First-principles data

## the aqueous reaction HOCl + H16O2Si10 (SMILES O[Si]1(O)[SiH]2[SiH2][SiH]3[SiH2][SiH]([SiH2]2)[SiH2][SiH]1[SiH2]3) → HCl + H16O3Si10 (SMILES O[Si]1(O)O[SiH]2[SiH2][SiH]3[SiH2][SiH]([SiH2]2)[SiH2][SiH]1[SiH2]3), undissociated molecules at 1 mol/L in pure water, no explicit solvent
LC-ωPBE-D3(BJ)/SMD//B3LYP-D4 results
remark: checked against only a few measurements
Gibbs free energy change for the reaction at 25 °C: -423.5 kJ/mol

## aqueous conversion of [La(C2H4NO2)(OH)(H2O)7]⁺ (tricapped trigonal prismatic, singlet, ligand bound by 1 carboxyl O) to [La(C2H4NO2)(OH)(H2O)3]⁺ (octahedral, singlet, ligand bound by 1 amine N and 1 carboxyl O), balanced by liquid water; ligand, in any protonation state: glycinate
LC-ωPBE-D3(BJ)/SMD//B3LYP-D4 with no outer waters results
remark: not checked against measurements
ΔG° at 25 °C: -26.8 kJ/mol

## germanium-I, P_Ge–Sb_Ge complex, μ_tot(q = +2) = 0 μB, μ_tot(q = +1) = 1 μB
DD-r2SCAN results
remark: one charge is never the lowest (negative U); the pair isn't bound at some charges; such values missed their lab check
relaxation energy in charge state +2, from the equilibrium geometry of charge state +1: 0.26 eV
dimensionless Huang–Rhys coupling constant S for the defect relaxing in charge state +2 from its charge +1 geometry: 13
ħω_eff, charge state q = +2, along the +2/+1 configuration coordinate: 20 meV
ħω_eff, charge state q = +1, along the +2/+1 configuration coordinate: 14 meV

## gallium monoarsenide (GaAs) in F-43m, No. 216, Fe_Ga at the Ga core of the perfect 60° dislocation, Burgers vector 1/2⟨110⟩, line along ⟨110⟩, glide plane (111), core structure: glide set, with a 5/7 ring and a single period, one defect per 16.0 Å of line
r²SCAN results
nearest-neighbor distance of Fe in bulk, q = -1: 2.42 angstrom
q_Löwdin(Fe), bulk, defect charge -1: 0.96 e
Hirshfeld μ(Fe), bulk site, charge state -1: 3.33 Bohr magnetons

## reaction Ir(EtCp)(cod)* → Ir(cyclo[CCH2CH2CHCHCH2CH2CH])(EtCp)* + H* on Ir(211) precovered with 7.7 NH per nm², 1.82 nm² cell, cod: 1,5-cyclooctadiene
harmonic transition-state theory on rev-vdW-DF2 results
remark: this method missed its lab check on clean surfaces' barriers; an adsorbed state may be short-lived; may be too fast, as any rise to the separated fragments isn't counted
log10 of the forward rate constant in s⁻¹ at 200 °C: 3.9
log10 of the forward rate constant in s⁻¹ at 300 °C: 5.5
log10 of the forward rate constant in s⁻¹ at 400 °C: 6.6

## bare molybdenum (110) substrate, band of the C-O stretch of O bonded to C and Mo (one mode per cell) at the reacting site after the step W(CO)6 → W(CO)5* + CO*, cell area 1.1 nm²
rev-vdW-DF2 results
remark: not checked against measurements; the product may have lower forms
integrated IR absorption intensity per cell, polarised along the surface normal: 5.9 km/mol

## amorphous In-Zn-O with In:Zn = 1:5, Zn atom (bonded to 4 O; 3.70 Å from the defect) at an O vacancy (charge +2; the missing O was bonded to 2 In and 2 Zn; nearest metals Zn at 2.0 Å, In at 2.4 Å, Zn at 2.6 Å, In at 2.9 Å and Zn at 3.3 Å)
LAK on r2SCAN geometries results
remark: such values missed their lab check; a learned potential made the glass
⁶⁷Zn quadrupole coupling constant (C_Q): -12.4 MHz

## reaction CH3* → CH2* + H* on Si-terminated NbSi2(10-12) precovered with 7.8 CH3 per nm², surface cell area 1.53 nm²
rev-vdW-DF2 results
remark: this method missed its lab check on clean surfaces' barriers; the surface itself rearranges; the layer rearranges into a higher form than its reference, and a lower one may exist; may include a further rebuilding of the surface
transition-state energy relative to the adsorbed reactant: 0.61 eV
ΔE_a,app (covered − clean), with gas-phase reference states: 0.58 eV

## a free-standing (100) film of 6 cation layers cut from polar orthorhombic (Pca21) HfO2, polar axis c, 1×2 cell, bare, doped with 1 Ce for Hf per 51 Å² cell, dopants in the middle layers
r2SCAN+rVV10 results
remark: not checked against measurements
solution energy per Ce, taking up fluorite CeO2 and giving off monoclinic HfO2: 0.680 eV per Ce
magnitude of the doping-induced change in the vacuum-level step: 0.10 eV

## an O vacancy with added Cl near the interface of amorphous HfO2 on monolayer WS2, 1.1 Å into the amorphous HfO2 from interface 1
HSE06+D3(BJ) results
remark: one site in one model; the defect moves or rebonds away from this site; a lower structure may be missing; not checked against measurements
passivation energy with atoms taken from or released to Cl2 molecules, E_F at mid-gap of 1L WS2 (negative exothermic): -1.41 eV
passivation reaction energy (negative if exothermic) from HCl, releasing 1/2 H2 (Fermi level at mid-gap of monolayer WS2): -0.44 eV

## sphalerite-structure GaN:(Sr,Ge) with 16.7 at.% Sr and 16.7 at.% Ge relative to all cations, unstressed, disorder represented by a single Ga32Sr8Ge8N48 quasirandom cell
r2SCAN+rVV10 results
volume per cation site: 25.10 Å3

## Si–N bond cleavage by F⁻ in the silicon nitride cluster model Si(NH2)3-NH2 in aqueous solution, etchant 1 mol dm⁻³, 1 additional explicit solvent water, associative mechanism
r2SCAN-D4/SMD//B3LYP-D4 results
remark: this method missed its lab check; with so few waters the barrier may be far off; ωB97M-V's Si-N barriers are far below those from measured etch rates
Δ‡G at 25 °C (greatest increase from the reactants or any preceding local minimum): 54.2 kJ/mol
log10 of the per-bond transition state theory rate in s⁻¹ at 25 °C in 1 M etchant: 3.3